| compound | symmetry | system | theory | remark | surface energy per unit area [J m-2] |
|---|---|---|---|---|---|
| TeBrCl | P21/c | (10-2) surface | r2SCAN+rVV10 | perhaps lowered by a distortion | 0.22 |
| hexagonal antiperovskite Ba3SbN | - | (11-20) surface plane | r²SCAN | - | 0.57 |
| Mo4N3 | Imm2 | (121) surface | r²SCAN | - | 2.52 |
| ordered ZnSiAs0.5P1.5 | C2 | (001) surface plane | r2SCAN+rVV10 | - | 1.15 |
| Sb2TeSe2 | C2/m | (201) surface | r2SCAN+rVV10 | - | 0.23 |
| Sc4Pt7Ga6 | Im-3m | (100) surface plane | r²SCAN | - | 1.79 |
| monoclinic AgSbS2 | C2/c | (111) surface plane | r2SCAN+rVV10 | - | 0.44 |
| InSiTe3 | P-31m | (0001) surface | r2SCAN+rVV10 | - | 0.14 |
| TiV5 | C2/m | (101) surface plane | r²SCAN | - | 2.18 |
| ZrPt8 | I4/mmm | (411) surface plane | r²SCAN | - | 1.96 |
| Mn3Al2B2 | Cmmm | (170) surface plane | r²SCAN | - | 2.23 |
| cubic perovskite RbSrCl3 | - | (211) surface plane | r2SCAN+rVV10 | perhaps lowered by a distortion | 0.32 |